Q: What does rev-vdW-DF2//r²SCAN+rVV10 give for the etch step (*Si)3Si• + HCl(g) → (*Si)3SiCl + H(g) (the dangling bond taking Cl from HCl) on Si(111) with one F on each top Si atom (1.15 nm² surface cell) (remark: not checked against measurements)?
A: The initial-state adsorption energy E_ads (negative values indicate binding) is -0.24 eV, the reaction energy from the separated reactants to the separated products is 0.49 eV, the energy of the adsorbed products relative to the separated reactants, before desorption is 0.46 eV and the energy to desorb the gaseous product is 0.03 eV.

Task: estimate the ωB97M-V//r²SCAN+rVV10 result for the etch step (*O)2Si(OH)2 + HCl(g) → (*O)SiCl(OH)2 + *OH (HCl breaking the Si-O back bond) on α-quartz SiO2(0001) with 9.7 geminal silanols per nm² (1.44 nm² cell) (remark: not checked against measurements).
Answer: initial-state adsorption energy E_ads (negative values indicate binding) -0.26 eV, energy of reaction, separated reactants to product 0.99 eV and ΔE_rxn (separated reactants → product, most favourable site found) 0.36 eV